Calculated properties

Measurements on unstrained BaSi2 (orthorhombic BaSi2 type, Pnma) find a band gap of 1.3 eV (300 K, indirect). HSE predicts that orthorhombic barium disilicide (under biaxial strain of +3.6% in the (100) plane) has a calculated band gap E<sub>g</sub> of 1.32 eV.

In experiments on unstrained Ni2B (I4/mcm), the band gap is 0 eV (metallic, no gap). r²SCAN gives tetragonal dinickel boride (I4/mcm) (-0.5% uniaxial strain parallel to [001]) a calculated band gap E<sub>g</sub> of 0.00 eV.

LC-ωPBE predicts that cubic Cs<sub>2</sub>InSbI<sub>6</sub> (Fm-3m) (remark: doubtful: the run may have ended in a false, metastable or unconverged electronic or spin state) has a calculated band gap E<sub>g</sub> of 5.53 eV.

GGA-PBEsol gives tetragonal Cu<sub>2</sub>CdSiSe<sub>4</sub> (I-42m) (at the lattice parameters of Cu<sub>2</sub>CdGeSe<sub>4</sub>) a calculated band gap E<sub>g</sub> of 0.23 eV.

PBEsol+DMFT gives Ni2Cu4Al (R3m) a calculated band gap E<sub>g</sub> of 0.00 eV.

LDA predicts that hexagonal HfMo<sub>6</sub>P<sub>4</sub> (P-6m2) has a calculated band gap E<sub>g</sub> of 0.00 eV.

HSE predicts that orthorhombic Nb<sub>5</sub>Ir (Cmmm) (under 4 GPa pressure) has a calculated band gap E<sub>g</sub> of 0.00 eV.

HSE predicts that tetragonal TlInAl<sub>2</sub>Po<sub>4</sub> (P4/nbm) has a calculated band gap E<sub>g</sub> of 0.22 eV.

GGA-PBEsol predicts that Ca4ZnPb2 (R-3m) has a calculated band gap E<sub>g</sub> of 0.00 eV.

HSE gives rhombohedral Rb<sub>2</sub>ZrI<sub>3</sub>Br<sub>3</sub> (R-3m) a calculated band gap E<sub>g</sub> of 2.97 eV.

HISS predicts that orthorhombic molybdenum triselenide (Cmcm) has a calculated band gap E<sub>g</sub> of 0.00 eV.

HSE predicts that rhombohedral Y<sub>3</sub>Sc<sub>3</sub>B<sub>2</sub>N<sub>8</sub> (R3m) has a calculated band gap E<sub>g</sub> of 0.82 eV.

LDA predicts that tetragonal FePd<sub>6</sub>Sb (P4/mmm) (+3% (001) biaxial strain, out-of-plane dimension fixed) has a calculated band gap E<sub>g</sub> of 0.00 eV.

HSE gives PtCo3Ni (R3m) (+1.5% uniaxial strain along [010], other dimensions held) (remark: doubtful: the cell isn't fully relaxed) a calculated band gap E<sub>g</sub> of 0.00 eV.

PBEsol+DMFT gives MnMo (P4/nmm) (on the lattice of MnCr) a calculated band gap E<sub>g</sub> of 0.00 eV.

TASK predicts that Hf2SiGeO8 (I-4m2) has a calculated band gap E<sub>g</sub> of 6.81 eV.

rev-vdW-DF2 predicts that triclinic GaSeO (P1) has a calculated band gap E<sub>g</sub> of 0.00 eV.

HSE06+D3 gives monoclinic ZrTiSe<sub>2</sub>S<sub>2</sub> (P2/m) (under biaxial strain of +1.5% in the (100) plane) a calculated band gap E<sub>g</sub> of 0.94 eV.

GGA-PBEsol gives Hf2Ta2C3 (C2/m) a calculated band gap E<sub>g</sub> of 0.00 eV.

HSE gives Cd4GeSiO8 (P2/m) (+0.8% biaxial strain in the (010) plane) a calculated band gap E<sub>g</sub> of 2.31 eV.

HSE gives hexagonal Ge<sub>3</sub>Si<sub>2</sub>C<sub>3</sub> (P-6m2) a calculated band gap E<sub>g</sub> of 0.44 eV.

r2SCAN-L gives rhombohedral Hg<sub>7</sub>S<sub>2</sub>Se<sub>2</sub>Te<sub>3</sub> (R3m) a calculated band gap E<sub>g</sub> of 0.00 eV.

HSE06+D3(BJ) gives monoclinic NbSn<sub>2</sub>Se<sub>2</sub>S<sub>4</sub> (C2/m) (+1.5% (001) biaxial strain, out-of-plane dimension fixed) a calculated band gap E<sub>g</sub> of 0.00 eV.

TPSS gives monoclinic IrAuS<sub>4</sub> (P2/m) (under biaxial strain of +2.25% in the (001) plane) a calculated band gap E<sub>g</sub> of 0.67 eV.